{"compound": "Al4P2BiSb", "space_group": "Pmm2", "system": "+1.2% uniaxial strain along [010]", "method": "PBE+D3(BJ)", "energy relative to the unstrained cell [meV/atom]": 1.071, "uniaxial stress, positive in tension [GPa]": 1.116}